[rVV10] PtSe2 (space group R-3m), at 2 GPa: lowest optical phonon frequency at Γ (imaginary shown as negative) = 158.9 cm⁻¹
[GFN1-xTB (tight binding)] zinc blende Si0.5Ge0.5 (space group F-43m), -1.2% (110) biaxial strain: calculated bandgap = 0.18 eV; vs experimental value: Si0.5Ge0.5 (alloy, amorphous): optical gap 1.43 eV (film, hydrogenated a-Si,Ge:H, about 50 at.% Ge, magnetron sputtered, Tauc plot)
[PBEsol] BrCaCl5Li2Mg (space group P1): G_VRH = 15.32 GPa, modulus of elasticity (Hill average) = 39.59 GPa, highest phonon frequency at q = 0 for the cell used in the calculation = 313.3 cm⁻¹, alloy formation enthalpy from the R3 parent compounds Li2CaMgCl6 and Li2CaMgBr6 = 0.904 meV per atom, Poisson's ratio ν_H in the Hill approximation = 0.292, longitudinal acoustic velocity (polycrystalline average) = 4.518 km s⁻¹
[HSE06] AlB2-type B2V (space group P6/mmm) (remark: doubtful: it includes the strain energy of another functional's geometry): E_form = -0.81 eV per atom; vs experimental value: formation enthalpy -48.7 kcal/mol, or -0.704 eV/atom (298 K)
[r2SCAN+D3(BJ)] PdSnTe4 (space group C2/m), on the lattice of PdSnSe4: density of electronic states g(E) within roughly 0.2 eV on either side of the Fermi level = 0.449 states/eV per atom
[PBEsol] Mg3N4SnSr (space group Cm): E_form = -0.66 eV per atom
[PBEsol] CsIrS2 (space group R3m): ε(0) = 11.8
[SevenNet-l3i5 (machine-learned potential)] ordered Zr0.5Ti0.5Ta5 (space group C2/m): speed of sound (shear waves, polycrystal) = 1.091 km s⁻¹, Debye characteristic temperature from elastic data = 139.9 K
[mTASK] CsScSe2 (space group C2/c): CBM effective mass = 2.30 m0
[r2SCAN+rVV10] Br6HfLi2 (space group P-31m): E_form = -1.90 eV per atom
[r2SCAN] N4NbW2Zr (space group Pmm2): mean atomic volume = 10.6 Å^3/atom
[r2SCAN] PdPt8 (space group I4/mmm): density of electronic states g(E) within roughly 0.2 eV on either side of the Fermi level = 1.764 states/eV per atom